Calculated properties

Task: estimate the LDA result for a 2D form of TaSSe (space group P6_3mc, No. 186) (1-layer).
Answer: density of states within about 0.2 eV of the Fermi level 0.810 states/eV per atom

Q: What does PBE give for PbSi2Ge3 (space group Imm2, No. 44)?
A: The density of states within about 0.2 eV of the Fermi level is 0.067 states/eV per atom.